{"formula": "ZrSnPo", "sg": "P4/nmm", "xc": "r2SCAN+rVV10", "mean Bader atomic volume of zirconium [Å^3]": 16.5, "mean Bader atomic volume of tin [Å^3]": 25.8, "mean Bader atomic volume of polonium [Å^3]": 34.2}
{"formula": "Cu1 Mn5 O16 P4", "sg": "#4", "xc": "r2SCAN+U", "mean Bader atomic volume of copper [Å^3]": 11.7, "mean Bader atomic volume of manganese [Å^3]": 11.2, "mean Bader atomic volume of phosphorus [Å^3]": 2.8, "mean Bader atomic volume of oxygen [Å^3]": 14.6}
{"formula": "Sc2Sn3Bi", "sg": "I41/amd", "xc": "r2SCAN meta-GGA", "mean Bader atomic volume of scandium [Å^3]": 13.3, "mean Bader atomic volume of tin [Å^3]": 30.4, "mean Bader atomic volume of bismuth [Å^3]": 30.3}
{"formula": "Cs1 F6 Fe1 Rb1", "sg": "#119", "xc": "r2SCAN+U", "mean Bader atomic volume of cesium [Å^3]": 33.0, "mean Bader atomic volume of rubidium [Å^3]": 27.0, "mean Bader atomic volume of iron [Å^3]": 6.2, "mean Bader atomic volume of fluorine [Å^3]": 15.9}